DFT results

Task: estimate the DFT-r2SCAN result for Sc2CuB4O10 in P21/c.
Answer: elastic constant C11 354 GPa, elastic constant C12 107 GPa, elastic constant C13 97.2 GPa, elastic constant C22 353 GPa, elastic constant C23 129 GPa and elastic constant C33 465 GPa

Q: What does r²SCAN+rVV10 give for InPdTe4 in C2/m?
A: The minimum palladium–tellurium bond distance d_min is 2.73 Å and the minimum indium–tellurium bond distance d_min is 2.93 Å.

Task: estimate the r²SCAN+rVV10 shifted to the HSE06 gap result for ScTl2SbTe4 in P2/m.
Answer: b-axis refractive index at 589 nm 5.57, RI at 589 nm (vibration direction 32° from a) 5.73 and refractive index (589 nm, 50° from c) 6.20

Q: What does DFT-r2SCAN give for ZnAuPdMn in I-4m2?
A: The mean atomic volume is 15.1 Å3/atom.

Q: What does DFT-r2SCAN give for Fe3MnSi4 in R3?
A: The elastic constant C15 is -2.8 GPa.

Task: estimate the r²SCAN+rVV10 result for C18H18O in P21.
Answer: electron effective mass for density of states calculations 10 m_e, effective conduction band density of states (300 K) 8.3e+20 cm⁻³, gap to the next-higher conduction band 0.00 eV, effective mass of holes 21 m_e, hole density-of-states effective mass 9.5 m_e and valence-band effective DOS at room temperature 7.4e+20 cm⁻³

Task: estimate the r²SCAN + SOC result for V2Pt9In in P4/mmm.
Answer: MAE density 2.49 MJ/m³ and magnetic anisotropy ΔE 1.4 meV per magnetic atom

Task: estimate the DFT-r2SCAN result for Pd9La2Sr in R-3m.
Answer: modulus of rigidity 32.4 GPa, Young's modulus E 88.9 GPa, Poisson ratio (ν) 0.37, density ρ 9.50 g/cc, bulk modulus 117 GPa and A_U 1.3

Task: estimate the r²SCAN+rVV10 result for C11H13NO in P21.
Answer: magnitude of e²qQ/h at the N site 3.36 MHz and highest pure quadrupole resonance frequency of nitrogen 2.62 MHz

Task: estimate the DFT-r2SCAN result for Mg3Ag2Zn3 in Pmmm.
Answer: mean atomic volume 16.9 Å3/atom

Task: estimate the DFT-r2SCAN result for NpBiN in P4/nmm.
Answer: μ_Np 2.83 μ_B and μ_N -0.21 μ_B

Q: What does DFT-r2SCAN give for ZnCd2K3F9 in P-3m1?
A: The 2p orbital population per F atom (occupied states) is 5.8 and the normalized first moment of the occupied F 2p projected density of states about the VBM is -2.45 eV.

Q: What does r²SCAN+rVV10 give for IrSr2Ba in Cmcm?
A: The mean atoms-in-molecules (AIM) charge on Ba is 0.75 e, the mean atoms-in-molecules (AIM) charge on Sr is 0.86 e and the mean atoms-in-molecules (AIM) charge on Ir is -2.46 e.

Task: estimate the DFT-r2SCAN result for PdHf4 in I4/mmm.
Answer: interstitial electron count per f.u. 0.37

Q: What does DFT-r2SCAN give for YbPb2SbO6 in C2/m?
A: The average Bader volume of Pb is 20.4 Å³, the average Bader volume of Yb is 11.8 Å³, the average Bader volume of Sb is 8.7 Å³ and the average Bader volume of O is 13.2 Å³.

Q: What does DFT-r2SCAN give for Ag2Cu15La2 in R-3m?
A: The average Bader volume of La is 20.5 Å³, the average Bader volume of Cu is 13.6 Å³ and the average Bader volume of Ag is 16.5 Å³.